Hf2TiS5Se (Cm), sheet, 2 layers; SCAN+rVV10; cleavage energy 0.3 J/m2
palladium phosphide sulfide (PdPS) (Pbcn), nanosheet, 2L; r2SCAN+rVV10; cleavage energy 0.5 J/m2
Hf<sub>2</sub>ZrS<sub>4</sub>Se<sub>2</sub> (Cm), nanosheet, 1-layer; rVV10; cleavage energy 0.4 J/m2
HfZrV<sub>2</sub>Se<sub>8</sub> (C2/m), nanosheet, 2L; rVV10; cleavage energy 0.4 J/m2